InNbRuS5 (space group P1, triclinic) by r²SCAN+rVV10 => formation enthalpy -0.84 eV per atom
BiSnF5 (space group P2_1, monoclinic) by r²SCAN+rVV10 => average volume per atom 15.4 A^3/atom
(10-13)-oriented FrHgSb surface (space group P6_3/mmc, hexagonal) by r²SCAN+rVV10 => surface energy 0.43 J/m2
Li9Fe6V(PO4)8 (space group Pm, monoclinic) by HSE06 (remark: the magnetic order is undecided) => net spin moment 0.04 μB/atom
TiW3 (space group Fm-3m, cubic) by r²SCAN => bulk modulus K 262 GPa
VMo (space group Pm-3m, cubic) by PBEsol => mass density 8.71 g/cm3, E_hull (compound itself excluded from the hull) -1 meV/atom, D(E_F) 0.61 per eV per atom
NiZrN2 (space group Pnma) by r²SCAN => net spin moment 0.00 μB/atom
NiCrF6 (space group R-3, rhombohedral) by r²SCAN+rVV10 => formation enthalpy -2.61 eV per atom
defect chalcopyrite CdAl2S4 (space group I-4, tetragonal) by r²SCANh => formation enthalpy -1.20 eV per atom
MnTe6O13 (space group R-3, rhombohedral) by r²SCAN+U => maximum atomic magnetic moment μ_max 4.22 μB, spontaneous magnetization 0.00 T, lowest energy among non-FM spin configurations, referenced to FM -4 meV per magnetic atom
MnZr3N5 (space group C2/m) by r²SCAN => average volume per atom 11.5 A^3/atom
AuRuO2 (space group Cmc21) by r²SCAN => average volume per atom 12.6 A^3/atom
Mn3Co2Si (space group Fd-3m) by r²SCAN => average volume per atom 12.3 A^3/atom
Ti3Nb2Mn7 (space group P-3m1) by r²SCAN => bulk modulus K 89 GPa
CrRh3O6 (space group Pbca, orthorhombic) by r²SCAN+U => net spin moment 0.00 μB/atom
Ti3MoN5 (space group C2/m, monoclinic) by r²SCAN => formation enthalpy -1.46 eV per atom
HfTaMoSe6 (space group P-1, triclinic) by r²SCAN+rVV10 => mass density 7.44 g/cm3, E_hull (compound itself excluded from the hull) 60 meV/atom, E_coh per atom 5.16 eV per atom, D(E_F) 0.15 per eV per atom
La5RuTl2 (space group Pbam, orthorhombic) by r²SCAN+DMFT at 600 K with a fixed double counting => relative DMFT spectral weight of the magnetic ions at the poorer gap edge (taken as 0 for no gap or a gap set by a wide band) 0.00 %
Mg3N2 (space group Ia-3) by r²SCAN => mass density 2.74 g/cm3, E_coh per atom 3.86 eV per atom; vs experiment: density 2.705 g/cm³ (Mn2O3 type, X-ray), cohesive energy 442.96 kcal/mol (enthalpy of atomisation at 298.15 K)
Fe4GeP3 (space group Pm), double counting: fixed, bands: pbesol, kelvin: 600 by PBEsol+DMFT at 600 K with no U on the anions and a fixed double counting, paramagnetic => DMFT bandgap E_g in the PM phase 0.0 eV, DMFT mass enhancement 1.95, γ_DMFT per f.u. 67.0 mJ/(mol K²), largest long-lived local moment along one axis in paramagnetic DMFT 0.58 μB, largest single-axis instantaneous local moment from dynamical mean-field theory 1.74 μB
Cr6C (space group P4/mmm, tetragonal) by r²SCAN => maximum atomic magnetic moment μ_max 2.45 μB, spontaneous magnetization 0.21 T, abs(P(E_F)) 10 %
NiCoSnO5 (space group Cc, monoclinic) by r²SCAN+U+rVV10 => net spin moment 0.38 μB/atom
zavaritskite (BiOF) (space group P4/nmm, tetragonal) by HSE06 => K_HSE06 123 GPa, HSE06 shear modulus G 43 GPa, Young's modulus calculated with HSE06 115 GPa
BaSr5As3 (space group Cm, monoclinic) by r²SCAN (remark: the magnetic order is undecided) => net spin moment 0.28 μB/atom
TlSe-type TlInTe2 by r²SCAN+rVV10 => net spin moment 0.00 μB/atom
Ca2MnGeO6 (space group P2_1/c, monoclinic) by HSE06 => calculated band gap E_g 2.67 eV
MoPd5Te (space group P4/mmm) by r²SCAN => bulk modulus K 138 GPa
Co2NiPt (space group Cmcm, orthorhombic) by r²SCAN => shear elastic modulus 94 GPa, Young's modulus E 247 GPa
MoB2O6 (space group Cm, monoclinic) by r²SCAN => bulk modulus K 30 GPa
TiRu3B2 (space group P6_3/mcm, hexagonal) by r²SCAN => average volume per atom 12.1 A^3/atom
PtTi4N3 (space group P63/mmc) by r²SCAN => average volume per atom 11.1 A^3/atom
Y4ZrSi (space group P4mm, tetragonal) by r²SCAN => average volume per atom 27.8 A^3/atom